DFT (r2SCAN) gives crystalline LuZr/a-ZrO2, with 2 O/nm² at the interface (remark: a learned potential made the glass; this method failed its lab check) an effective work function of 3.572 eV.
DFT (r2SCAN) gives crystalline WZrN2 on amorphous HfO2 with 7 O/nm² between them (remark: a learned potential made the glass; this method failed its lab check) an effective work function of 4.341 eV.
DFT (r2SCAN) predicts that Be3In/a-ZrO2 (remark: a learned potential made the glass; this method failed a lab check: effective work function on HfO₂) has an effective work function of 3.688 eV.
DFT (r2SCAN) gives crystalline W3Ta/a-ZrO2, with 2 O/nm² at the interface (remark: a learned potential made the glass; this method failed its lab check) an effective work function of 4.071 eV.
DFT (r2SCAN) gives crystalline Nb3WC4/a-HfO2, with 4.5 O/nm² at the interface (remark: a learned potential made the glass; this method failed its lab check) an effective work function of 4.011 eV.
DFT (r2SCAN) predicts that crystalline MoTi/a-HfO2, with 4.5 O/nm² at the interface (remark: a learned potential made the glass; this method failed its lab check) has an effective work function of 3.742 eV.
DFT (r2SCAN) gives W3Ru/a-ZrO2 (remark: a learned potential made the glass; this method failed a lab check: effective work function on HfO₂) an effective work function of 4.128 eV.
DFT (r2SCAN) predicts that IrPt/a-ZrO2 (remark: a learned potential made the glass; this method failed a lab check: effective work function on HfO₂) has an effective work function of 5.042 eV.
DFT (r2SCAN) predicts that In3Be/a-Al2O3 (remark: a learned potential made the glass; this method failed a lab check: effective work function on HfO₂) has an effective work function of 3.793 eV.
DFT (r2SCAN) predicts that largely disordered Pb3Al on amorphous ZrO2 (remark: a learned potential made the glass; this method failed its lab check) has an effective work function of 3.873 eV.
DFT (r2SCAN) predicts that Re3In/a-ZrO2 (remark: a learned potential made the glass; this method failed a lab check: effective work function on HfO₂) has an effective work function of 4.146 eV.
DFT (r2SCAN) gives crystalline Hf3Tl on amorphous Al2O3 (remark: a learned potential made the glass; this method failed its lab check) an effective work function of 3.589 eV.
DFT (r2SCAN) gives crystalline Ir3Mo/a-HfO2, with 4.5 O/nm² at the interface (remark: a learned potential made the glass; this method failed its lab check) an effective work function of 5.421 eV.
DFT (r2SCAN) gives AgOs/a-HfSiO4 (remark: a learned potential made the glass; this method failed a lab check: effective work function on HfO₂) an effective work function of 4.171 eV.
DFT (r2SCAN) predicts that crystalline ReTa on amorphous ZrO2 (remark: a learned potential made the glass; this method failed its lab check) has an effective work function of 3.833 eV.
DFT (r2SCAN) gives Pt3Ni/a-HfO2 (remark: a learned potential made the glass; this method failed a lab check: effective work function on HfO₂) an effective work function of 4.972 eV.
DFT (r2SCAN) predicts that crystalline Sr/a-HfSiO4 (remark: a learned potential made the glass; this method failed its lab check) has an effective work function of 3.361 eV.
DFT (r2SCAN) predicts that largely disordered CdHf/a-ZrO2, with 2 O/nm² at the interface (remark: a learned potential made the glass; this method failed its lab check) has an effective work function of 3.527 eV.
DFT (r2SCAN) predicts that crystalline Au3Cu/a-Al2O3, with 7 O/nm² at the interface (remark: a learned potential made the glass; this method failed its lab check) has an effective work function of 6.738 eV.
DFT (r2SCAN) predicts that Sb3Ag/a-ZrO2 (remark: a learned potential made the glass; this method failed a lab check: effective work function on HfO₂) has an effective work function of 4.689 eV.
DFT (r2SCAN) gives crystalline Au on amorphous Al2O3 with 4.5 O/nm² between them (remark: a learned potential made the glass; this method failed its lab check) an effective work function of 6.757 eV.
DFT (r2SCAN) predicts that crystalline Mo3TaN4 on amorphous HfSiO4 with 7 O/nm² between them (remark: a learned potential made the glass; this method failed its lab check) has an effective work function of 5.806 eV.
DFT (r2SCAN) gives largely disordered Al3Zr/a-HfO2 (remark: a learned potential made the glass; this method failed its lab check) an effective work function of 3.587 eV.
DFT (r2SCAN) gives crystalline PtW/a-ZrO2, with 2 O/nm² at the interface (remark: a learned potential made the glass; this method failed its lab check) an effective work function of 4.572 eV.
DFT (r2SCAN) gives NiSc on amorphous Al2O3 (remark: a learned potential made the glass; this method failed a lab check: effective work function on HfO₂) an effective work function of 3.514 eV.
DFT (r2SCAN) predicts that Cr3Ru on amorphous Al2O3 (remark: a learned potential made the glass; this method failed a lab check: effective work function on HfO₂) has an effective work function of 4.141 eV.
DFT (r2SCAN) predicts that Ni/a-Al2O3 (remark: a learned potential made the glass; this method failed a lab check: effective work function on HfO₂) has an effective work function of 4.542 eV.
DFT (r2SCAN) predicts that crystalline Ta3Ir/a-ZrO2, with 2 O/nm² at the interface (remark: a learned potential made the glass; this method failed its lab check) has an effective work function of 3.888 eV.
DFT (r2SCAN) predicts that Ag3Rh/a-ZrO2 (remark: a learned potential made the glass; this method failed a lab check: effective work function on HfO₂) has an effective work function of 4.176 eV.
DFT (r2SCAN) gives crystalline Ta3HfN4/a-ZrO2 (remark: a learned potential made the glass; this method failed its lab check) an effective work function of 4.173 eV.
DFT (r2SCAN) gives Ti3Al/a-ZrO2 (remark: a learned potential made the glass; this method failed a lab check: effective work function on HfO₂) an effective work function of 3.742 eV.
DFT (r2SCAN) predicts that Ru3Bi on amorphous HfO2 (remark: a learned potential made the glass; this method failed a lab check: effective work function on HfO₂) has an effective work function of 4.293 eV.